Simulation summary

LiSAF in P$\bar{3}$1c, holes by HSE06+SOC (remark: The holes are so heavy that they may hop rather than move in bands, which the calculation assumes) -> highest power factor over relaxation time (300 K) 6.5 ×10¹⁰ W/(m K² s), highest power factor over relaxation time (600 K) 6.9 ×10¹⁰ W/(m K² s), highest power factor over relaxation time (900 K) 6.9 ×10¹⁰ W/(m K² s)